With PET-OMAD-S (machine-learned potential), we obtain for Cs2Rb2BeP2 [R-3m] a formation enthalpy of -0.35 eV atom⁻¹.